DFT results

| crystal | space group | case | functional | remark | result | observed |
|---|---|---|---|---|---|---|
| CsGaS<sub>2</sub>-mC16 | - | neutral v<sub>Ga</sub> defect, 32-atom host supercell | PBEsol | - | computed widest gap near the Fermi level 2.311 eV; computed gap between filled and empty levels 0.046 eV | - |
| tetragonal LiAl (lithium aluminide) | I4<sub>1</sub>/amd | Mg<sub>Li</sub> defect, -0.75% (001) epitaxial strain, dopant fraction 1/16 | PBEsol | - | density of states within about 0.4 eV of the Fermi level 0.222 states/eV per atom | - |
| rhombohedral ScAlN<sub>2</sub> | R-3m | Ga<sub>Al</sub> defect, substituted fraction x = 1/7 | PBEsol | - | lattice constant a 3.044 Å; lattice constant c 14.71 Å; mean distance from the doped site to its 6 nearest neighbours 2.132 Å; change in volume per atom 0.811 % | - |
| GeBi3SbTe7 | P3m1 | neutral Te interstitial, 36-atom cell, from the pure elements | rev-vdW-DF2 | doubtful | defect formation energy 1.9 eV | - |
| monoclinic Sc<sub>2</sub>O<sub>3</sub> (scandium(III) oxide) | C2/m | Cl<sub>O</sub> defect (4-fold site), substituted fraction x = 1/18 | r2SCAN | - | computed widest gap near the Fermi level 4.048 eV; computed gap between filled and empty levels 0.000 eV | undoped Sc2O3 (Ia-3): band gap = 6.0 eV (approximate) |
| rhombohedral ordered Cd<sub>0.25</sub>Hg<sub>0.75</sub>Se<sub>0.125</sub>S<sub>0.125</sub>Te<sub>0.75</sub> | R3m, rhombohedral | - | PET-MAD-S 1.6 (machine-learned potential) | - | shear modulus (Hill average) 11.68 GPa; Young's modulus (Hill average) 31.99 GPa; elastic constant C11 61.88 GPa; elastic constant C12 32.78 GPa; elastic constant C13 27.89 GPa; elastic constant C33 67.90 GPa | - |
| monoclinic GeSiN<sub>2</sub>O | Cc | Al<sub>Ge</sub> defect, doped with 16.7% aluminum | PBE+D3 | - | net spin moment of the cell 0.996 μB; largest spin moment on one atom 0.070 μB | - |
| trigonal Mg<sub>2</sub>ZnO<sub>3</sub> | P3m1 | Ga<sub>Zn</sub> defect (site 1 of 2), substituted fraction x = 1/6 | LDA | - | computed widest gap near the Fermi level 1.479 eV; computed gap between filled and empty levels 0.000 eV | - |
| MgZn3Sn2Si2O12 | R3 | - | rigid-ion Morse (force field) | - | volume 10 Å³ per atom | - |
| D022 ZrAl3 | I4/mmm | (100) surface, 4.0 Å film | PBE | - | computed band gap 0.0 eV | bulk ZrAl3 (tetragonal, I4/mmm): band gap = 0 eV (a metal, no gap) |
| rutile VO2 | P42/mnm | (001) surface, 4.2 Å film | PBEsol | - | density of states within about 0.2 eV of the Fermi level 0.362 states/eV per atom; spin polarisation near the Fermi level 97.61 %; largest spin moment on one atom 0.760 μB | - |
| antifluorite dimagnesium germanide | Fm-3m | - | r2SCAN | - | computed widest gap near the Fermi level 0.436 eV; computed gap between filled and empty levels 0.436 eV | band gap = 0.53 eV (300 K, indirect) |